Within PBE, a (0 1 0) slab of AgCl3Li2 (space group #71) (13.1-Å-thick slab) is found to have an electron affinity of 2.63 eV.

A (11-20) slab of ordered Ga0.6Al0.4As0.8Sb0.2 (space group #160) (4.1-Å-thick slab) was studied in PBEsol, where its electron affinity equals 3.76 eV.

Within RPBE, a (0 1 0) slab of AsGaIn2Sb2 (space group #44) (20.2-Å-thick slab) is found to have an electron affinity of 4.29 eV.

Within PBEsol+D3(BJ), a nanosheet of Cd2Cl6Hg (space group #12) (2 layers thick) is found to have an electron affinity of 4.94 eV.

A thin film exposing the (001) face of scandium nitride (ScN) (t ≈ 11 Å, outermost Sc atoms replaced with Al) was studied in LDA, where its electron affinity equals 5.45 eV.

A (0 1 0) slab of gamma-tellurium dioxide (10.2-Å-thick slab) was studied in r2SCAN, where its electron affinity equals 2.77 eV.

A nanosheet of AsBrZr (space group #156) (1-layer-thick film) was studied in vdW-DF-cx (remark: doubtful), where its electron affinity equals 4.45 eV.

A nanosheet of HfSe6Zr2 was studied in HSE06, where its electron affinity equals 4.92 eV.